[scattering in proportion to the density of states in r2SCAN] wurtzite ZnS in P63mc, temperature: 900, doping: 20: Seebeck coefficient at 900 K and an electron concentration of 10²⁰ cm⁻³ with a scattering rate proportional to the density of states = -44 uV/K, Seebeck coefficient at 900 K and a hole concentration of 10²⁰ cm⁻³ (scattering rate proportional to the DOS) = 282 uV/K